First-principles data

1. W2SeTe3, sheet, +3% uniaxial strain in its plane, at right angles to a shortest lattice vector, other dimensions held: PET-OMat-S (machine-learned potential) softest optical mode frequency at q = 0 (negative if unstable) 69.45 cm^-1
2. ordered Cd₀.₂₅Mg₀.₇₅S₀.₇₅Te₀.₂₅ (P3m1), ε_biax = +2% in the (0001) plane, all other strains zero: GLLB-SC calculated smallest direct gap 2.185 eV
3. Co2AgCu3 (Pm), on the lattice of Pt2AgCu3: GGA-PBEsol DOS within ~0.2 eV of EF 0.924 states/eV per atom, spin polarisation near the Fermi level -62.95 %, highest spin magnetic moment among all atomic sites 1.753 Bohr magnetons
4. RbPbI₂Br (P4/mmm), at a pressure of 2 GPa: rVV10 electron band mass 0.15 m_0